aqueous conversion of [Te(C3H2O4)(OH)5]⁻ (octahedral, singlet, ligand bound by 1 carboxyl O) to [TeO(C3H2O4)(OH)3]⁻ (octahedral, singlet, ligand bound by 2 carboxyl O), balanced by liquid water; ligand, in any protonation state: malonate by LC-ωPBE-D3(BJ)/SMD//B3LYP-D4 with no outer waters (remark: not checked against measurements) => standard Gibbs energy change at 25 °C 8.3 kJ mol⁻¹